We ran a search for hops corrected in HSE06 (with a learned potential, which alone relaxed some or all structures) on bismuthinite (Bi2S3) [Pnma] (ion: Li, by: interstitial, directions: 1) and found that its HSE06 diffusion barrier for interstitial lithium along the most favourable path is 0.53 eV.
We ran a search for hops corrected in HSE06 (with a learned potential, which alone relaxed some or all structures) on GdSiBO5 [P2_1/c, No. 14] (ion: Li, by: interstitial, directions: 1) and found that its HSE06 diffusion barrier for interstitial lithium along the most favourable path is 2.78 eV.
When V3(BO3)2 [Pnnm, No. 58] (ion: Li, by: interstitial, directions: 1) is calculated with HSE06 (on a learned potential's structures, which DFT didn't relax again where its forces were small, with any size correction from that potential's own relaxations, and in HSE06's lattice), the HSE06 diffusion barrier for interstitial lithium along the most favourable path is 1.29 eV.